Computed values

monoclinic Nb2 Se1 Te2 (P2$_{1}$/m) by Eliashberg theory (on r2SCAN's linear response, with PBEsol's spin-orbit correction) → Sommerfeld coefficient γ in r2SCAN, with any correction for spin-orbit coupling 10.61 mJ/(mol K²), superconducting temperature by anisotropic Eliashberg theory in r2SCAN, with any correction for spin-orbit coupling 5.1 K, electron-phonon coupling λ in r2SCAN, with any correction for spin-orbit coupling 0.83, superconducting temperature by isotropic Eliashberg theory in r2SCAN, with any correction for spin-orbit coupling 4.5 K, spread of the superconducting gap over the Fermi surface in r2SCAN, with any correction for spin-orbit coupling 69 %, London penetration depth without defects in r2SCAN, with any correction for spin-orbit coupling 165 nm
Mg7In5 (Cmmm), spin-orbit: if heavy by r2SCAN with the coupling to phonons → Sommerfeld coefficient γ in r2SCAN, with any correction for spin-orbit coupling 14.28 mJ/(mol K²)
rock salt YBi (Fm-3m) by Eliashberg theory (on r2SCAN's linear response, with PBEsol's spin-orbit correction) → Sommerfeld coefficient γ in r2SCAN, with any correction for spin-orbit coupling 0.72 mJ/(mol K²), superconducting temperature by anisotropic Eliashberg theory in r2SCAN, with any correction for spin-orbit coupling 0.0 K, electron-phonon coupling λ 0.11, superconducting temperature by isotropic Eliashberg theory in r2SCAN, with any correction for spin-orbit coupling 0.0 K, product of λ and the phonons' mean square energy in r2SCAN, with any correction for spin-orbit coupling 23 meV², logarithmic mean energy of the phonons that couple 12.1 meV
Nb$_{2}$CS MAX phase by r2SCAN with the coupling to phonons → Sommerfeld coefficient γ in r2SCAN, with any correction for spin-orbit coupling 8.34 mJ/(mol K²)
orthorhombic Cd1 In5 Mg2 (Pbam) by r2SCAN with the coupling to phonons → Sommerfeld coefficient γ in r2SCAN, with any correction for spin-orbit coupling 12.03 mJ/(mol K²)
monoclinic C3 Ta4 (C2/m) by Eliashberg theory (on r2SCAN's linear response, with PBEsol's spin-orbit correction) → Sommerfeld coefficient γ in r2SCAN, with any correction for spin-orbit coupling 8.68 mJ/(mol K²), superconducting temperature by anisotropic Eliashberg theory in r2SCAN, with any correction for spin-orbit coupling 1.6 K, electron-phonon coupling λ 0.48, superconducting temperature by isotropic Eliashberg theory 1.4 K, London penetration depth without defects in r2SCAN, with any correction for spin-orbit coupling 58 nm, coherence length without defects 319 nm
Y5AsS4 (I4/m) by r2SCAN with the coupling to phonons → Sommerfeld coefficient γ in r2SCAN, with any correction for spin-orbit coupling 14.73 mJ/(mol K²)
tetragonal B2 Rh5 Sc2 Zn1 (P4/mbm) by r2SCAN with the coupling to phonons → Sommerfeld coefficient γ in r2SCAN, with any correction for spin-orbit coupling 13.48 mJ/(mol K²)